Rb2Pb2Ti2O7 (P-3m1) | r2SCAN shifted to the HSE06 gap | direct-transition absorption onset at α = 1 × 10⁴ cm⁻¹: 4.58 eV | computed absorption onset relative to the band gap: 0.35 eV | direct-transition absorption onset at α = 10 × 10⁴ cm⁻¹: 4.69 eV | direct absorption coefficient at 589 nm: 0.00 per μm | ideal PCE at 0.5 μm absorber thickness (direct transitions only): 0.0 %
ordered Sr0.5Ca0.5TiO3 (Cmcm) | r2SCAN shifted to the HSE06 gap | direct-transition absorption onset at α = 1 × 10⁴ cm⁻¹: 3.84 eV | computed absorption onset relative to the band gap: 0.26 eV | direct-transition absorption onset at α = 10 × 10⁴ cm⁻¹: 4.10 eV | direct absorption coefficient at 589 nm: 0.00 per μm | ideal PCE at 0.5 μm absorber thickness (direct transitions only): 0.3 %
CsRb2ScCl6 (P2_1/c) | r2SCAN+rVV10 shifted to the HSE06 gap | direct-transition absorption onset at α = 1 × 10⁴ cm⁻¹: 5.81 eV | computed absorption onset relative to the band gap: 0.14 eV | direct-transition absorption onset at α = 10 × 10⁴ cm⁻¹: 6.02 eV | direct absorption coefficient at 589 nm: 0.00 per μm | ideal PCE at 0.5 μm absorber thickness (direct transitions only): 0.0 %
Rb2(O2)F6 (P1) | r2SCAN shifted to the HSE06 gap | direct-transition absorption onset at α = 1 × 10⁴ cm⁻¹: 2.85 eV | computed absorption onset relative to the band gap: 0.00 eV | direct-transition absorption onset at α = 10 × 10⁴ cm⁻¹: 2.89 eV | direct absorption coefficient at 589 nm: 0.00 per μm | ideal PCE at 0.5 μm absorber thickness (direct transitions only): 6.4 %